Computed values

compound	case	method	remark	result
otherwise H-covered Si(001)-2×1	reaction SbH3(g) → SbH2* + H* (dissociative adsorption) at the two atoms of one dimer (bare Si and bare Si), 2.36 nm² cell	HSE06-D3(BJ)//r2SCAN+rVV10 with a ωB97M-V cluster correction	not checked against measurements	reactant adsorption energy (negative if bound) -0.88 eV; ΔE_rxn from the separated reactants to the product -2.87 eV
OH-terminated α-cristobalite SiO₂(101) (4.9 single silanols/nm²)	etch step (*NH)3SiF + H(g) → (*NH)2SiF• + *NH2 (H• breaking the Si-N back bond, from the N side; NH in place of three of the site's O neighbours), 1.63 nm^2 surface supercell	r2SCAN+rVV10	not checked against measurements	reactant adsorption energy before reaction (negative means binding) -0.07 eV; ΔE from the separated reactants to the product 0.20 eV